Ti3Mo2Si3 (space group Amm2) was studied in r²SCAN+rVV10, where its mass density equals 5.95 g/cm3, its E_hull (compound itself excluded from the hull) equals 92 meV per atom, its E_coh equals 5.79 eV/atom and its density of states at the Fermi level equals 0.59 per eV per atom.
Within DFT (r2SCAN), Hf16Ta8C23F (space group Cm) (no spin) is found to have a mass density of 13.21 g/cm3, an E_coh of 8.14 eV/atom and a density of states at the Fermi level of 0.222 per eV per atom.
Nb3N (space group Pnma) was studied in DFT (LDA), where its mass density equals 8.38 g/cm3, its E_hull (compound itself excluded from the hull) equals 100 meV per atom and its density of states at the Fermi level equals 0.36 per eV per atom.
MoTeSe (space group Pnma) was studied in rev-vdW-DF2, where its mass density equals 7.20 g/cm3 and its E_hull (compound itself excluded from the hull) equals 14 meV per atom.
Measurements on Ti3Al (P63/mmc) find a density of 4.2 g/cm³. Ti3Al (space group P63/mmc) was studied in r²SCAN+rVV10, where its mass density equals 4.31 g/cm3, its E_hull (compound itself excluded from the hull) equals -41 meV per atom, its E_coh equals 4.92 eV/atom and its density of states at the Fermi level equals 0.52 per eV per atom.
Measurements on Ag2ZnSnS4 (I-4) find a density of 4.822 g/cm³ (pirquitasite, X-ray density, natural mineral). kesterite Ag2ZnSnS4 was studied in DFT (r2SCAN), where its mass density equals 4.77 g/cm3, its E_hull (compound itself excluded from the hull) equals -12 meV per atom and its E_coh equals 3.27 eV/atom.
CdAlBiTe (space group R3m) was studied in DFT (r2SCAN), where its mass density equals 5.90 g/cm3, its E_hull (compound itself excluded from the hull) equals 2 meV per atom and its E_coh equals 2.59 eV/atom.
Within DFT (r2SCAN), FeCo3Ge (space group Cmcm) is found to have a mass density of 8.85 g/cm3, an E_hull (compound itself excluded from the hull) of 37 meV per atom, an E_coh of 4.67 eV/atom and a density of states at the Fermi level of 0.52 per eV per atom.
Within r²SCAN+U, Mg7FeVMo15O56 (space group P1) is found to have a mass density of 3.61 g/cm3 and an E_hull (compound itself excluded from the hull) of 11 meV per atom.
Within DFT (r2SCAN), La3Re2O9 (space group P-1) is found to have a mass density of 7.95 g/cm3, an E_hull (compound itself excluded from the hull) of -3 meV per atom and an E_coh of 6.64 eV/atom.
TaSi (space group Cmcm) was studied in DFT (r2SCAN), where its mass density equals 11.49 g/cm3, its E_hull (compound itself excluded from the hull) equals 140 meV per atom, its E_coh equals 6.71 eV/atom and its density of states at the Fermi level equals 0.47 per eV per atom.
BiSb3S6 (space group Pmc21) was studied in r²SCAN+rVV10, where its mass density equals 5.15 g/cm3, its E_hull (compound itself excluded from the hull) equals 4 meV per atom and its E_coh equals 3.29 eV/atom.
Ni5Cu6 (space group C2/m) was studied in DFT (r2SCAN), where its mass density equals 9.31 g/cm3, its E_hull (compound itself excluded from the hull) equals 50 meV per atom, its E_coh equals 4.19 eV/atom and its density of states at the Fermi level equals 0.82 per eV per atom.
Hf2TiN3 (space group I4/mmm) was studied in DFT (r2SCAN), where its mass density equals 11.22 g/cm3, its E_hull (compound itself excluded from the hull) equals 32 meV per atom, its E_coh equals 7.23 eV/atom and its density of states at the Fermi level equals 0.34 per eV per atom.
La3AlGe (space group Pmc21) was studied in DFT-PBEsol, where its mass density equals 6.03 g/cm3, its E_hull (compound itself excluded from the hull) equals 43 meV per atom and its density of states at the Fermi level equals 0.65 per eV per atom.
Within r²SCAN+rVV10, Tl3NbSe4 (space group I-43m) is found to have a mass density of 6.97 g/cm3, an E_hull (compound itself excluded from the hull) of -48 meV per atom and an E_coh of 3.74 eV/atom.